Simulation summary

Within r2SCAN-D4//PBE0-D3(BJ), the gas-phase reaction AsH2(NiPr2) → AsH + HNiPr2 (remark: not checked against measurements; the products need a change of spin) is found to have a Δ‡H at 298 K (one step) of 156.2 kJ/mol.
Within B2GP-PLYP-D3(BJ)//ωB97X-D3(BJ), the gas-phase DEA reaction WOF4 + e⁻ → WF4⁻ + O (remark: not checked against measurements) is found to have a thermochemical threshold at 0 K of 5.34 eV.
H-covered bixbyite In2O3(111) (20.3 H/nm², initially bare) (1.78 nm² cell) was studied in RPBE//r2SCAN+rVV10 (remark: a rebuilt layer, which a real surface needn't reach; electrons probably enter the slab's conduction band, so it's sensitive to the cell and method), where its ΔV_vac relative to the unmodified surface, referenced to the bulk-like potential in the slab interior equals -0.86 eV.
Within r2SCAN+rVV10//rev-vdW-DF2, the reaction NH* → H* + N* on Si-terminated Mo5Si3(110) (remark: not checked against measurements) is found to have a reaction energy E_rxn, non-interacting separate adsorbates of 0.24 eV.
the F dopant at the O site of amorphous In-Ga-O with cation ratio In:Ga = 3:1 (at an O site originally bonded to Ga at 1.85 Å, In at 2.17 Å, In at 2.31 Å, In at 2.32 Å, Fermi level at the conduction band minimum, against ½F2 and ½O2) was studied in HISS (remark: a learned potential made the glass; not checked against measurements; one site in one model; includes a lasting rearrangement of the glass), where its formation energy at charge -1 equals 2.38 eV.
Ga in place of one Ir atom in the top plane of the stepped Ir(211) surface was studied in RPBE on rescaled rev-vdW-DF2 geometries (remark: the same calculation in rev-vdW-DF2 missed its lab check on pure metals), where its substitutional incorporation energy (Ga source: gaseous GaH3 minus 3/2 H2, Ir sink: crystalline Ir) equals -2.93 eV and its segregation energy ΔE_seg referenced to a like site 4.6 Å beneath the surface (negative values favour this site) equals -1.60 eV.
Within optB88-vdW//r2SCAN+rVV10, (2,4-dimethylpentadienyl)(ethylcyclopentadienyl)ruthenium adsorbed on clean (110) surface of molybdenum (1.12 nm² cell) (remark: not checked against measurements; crowded by its periodic images; the adsorbed molecule has a nearly broken bond) is found to have a molecular adsorption energy (negative if bound) of -3.43 eV.
Within optB88-vdW//rev-vdW-DF2, the surface reaction SiCl2(CH3)2_ads → SiCl(CH3)2_ads + Cl_ads on single-crystal Ni(111) (remark: the same calculation in rev-vdW-DF2 missed its lab check; further bonds break past the saddle) is found to have an activation energy from the adsorbed reactant of 0.53 eV and an apparent activation barrier, referenced to the gas-phase reactant of -0.12 eV.
The reaction Si-CH3 + HCl → Si-Cl + CH4 of one molecule with one Si-CH3 bond in porous methylated silica glass (SiCOH) containing two CH3 groups per three Si (modeled by Si27C18O45H54) (at one 1.84 Å bond picked for a low transition state, with the attacked Si bonded to O at 1.62, O at 1.62, O at 1.63 and C at 1.84 Å, and the leaving C to 3 H and 1 Si at angles of 111°, 111° and 112° to the bond) was studied in transition-state theory on r2SCAN+rVV10 (remark: not checked against measurements; the glass is a bond-switching model; no tunnelling or back reaction), where its log10 of the pre-exponential factor in s⁻¹ at 900 °C, including the zero-point contribution equals 11.9.
Within HSE06, a Ti–F defect pair (Ti_{Hf}–F_{O}) in monoclinic hafnium(IV) oxide in P2_1/c, #14 (in its lowest form at each charge) (remark: the supercell may bias an open shell's anisotropy; its two charges lie on unlike sites or axes; not checked against measurements) is found to have a thermodynamic transition level ε(+1/0) relative to the valence band maximum at a hydrostatic volumetric strain of -1.5% of 3.348 eV, a thermodynamic transition level ε(+1/0) relative to the valence band maximum at a hydrostatic volumetric strain of +1.5% of 3.231 eV, a Fermi level above EV at which the stable charge state changes between +1 and 0, with -2% biaxial strain in the (001) plane of 3.483 eV, a Fermi level above EV at which the stable charge state changes between +1 and 0, with +2% biaxial strain in the (001) plane of 3.161 eV, a (+1/0) charge transition level above the VBM at -1% strain under uniaxial stress along [100] of 3.334 eV and a (+1/0) charge transition level above the VBM at +1% strain under uniaxial stress along [100] of 3.226 eV.
Within RPBE//rev-vdW-DF2, the surface reaction CH3C(C)CH3_ads → CH3C(C)CH2_ads + H_ads on single-crystal Rh(111) (remark: not checked against measurements) is found to have a reaction energy E_rxn, non-interacting separate adsorbates of 0.20 eV.
A C atom (bonded to H, C and N; one of 2 alike) of intact adsorbed 1,3-dimethylimidazol-2-ylidene on amorphous Al2O3 with 7.2 OH groups/nm² (coverage 0.90 per nm²) was studied in HSE06 ΔSCF on r2SCAN+rVV10 geometries (remark: one small patch, and a learned potential made the glass; the surface is metastable, as it has a lower form), where its C 1s XPS binding energy referred to the vacuum level of the surface before adsorption and calibrated to a single measured peak equals 291.75 eV.
A suspended 1.18 nm diameter [111]-oriented nanowire of AlPt in P2_13, #198 (64 atoms per repeat, as Al32Pt32, 300 K, current along the wire) was studied in PBEsol + non-self-consistent spin-orbit coupling on rescaled r2SCAN geometries (remark: not checked against measurements; the k-mesh may miscount a channel), where its ballistic conductance at E − EF = -0.2 eV equals 2.91 G₀, its ballistic conductance at E − EF = -0.1 eV equals 2.72 G₀, its ballistic conductance at E − EF = +0.1 eV equals 2.42 G₀ and its ballistic conductance at E − EF = +0.2 eV equals 2.46 G₀.
An ordered monolayer of the carboxylic acid C5H10O2 (R-COOH → RCOO* + ½ H2, R = butyl) on bare Au(111) (5.49 molecules per nm², 2 per cell) was studied in r2SCAN+rVV10 on rev-vdW-DF2 geometries (remark: this kind of calculation missed its lab check; such changes were mostly too negative; without the herringbone reconstruction), where its work function change upon coating equals -0.87 eV.
A vanadium dopant on a B site in h-boron nitride in P6_3/mmc, #194 was studied in DD-RSH-CAM, where its nearest-neighbour distance dNN of V (neighbour: N), charge +2 equals 1.71 Å, its off-center displacement of V (charge state +2) equals 0.85 Å, its nearest-neighbour distance dNN of V (neighbour: N), charge +1 equals 1.76 Å, its off-center displacement of V (charge state +1) equals 0.96 Å, its nearest-neighbour distance dNN of V (neighbour: N), charge 0 equals 1.85 Å and its off-center displacement of V (charge state 0) equals 1.06 Å.
Within r2SCAN+rVV10, perovskite-phase CaTiO3 with Hf occupying 6 of the Ti sites in 8 formula units (one quasi-random cell, stress-free, space group P1) (remark: not checked against measurements) is found to have a computed Eg of 3.65 eV.